Calculated properties

At the PBEsol on HSE06 geometries level, Mg on B's site next to Mg on B's site in BN (F-43m) (charge -1, spin 1/2, about C2v symmetry, nucleus: B with 4 N at 1.46 to 1.60 Å, 1.46 Å from the atom with the most spin, mean of 2 alike) (remark: the sign means little, as η is near 1) shows a ¹¹B nuclear quadrupole coupling eQV_zz/h of -0.65 MHz.